At the r2SCAN level, NbB₂ (niobium diboride) (P6/mmm, no. 191) shows a bulk modulus (uniform strain with no internal relaxation) of 297 GPa.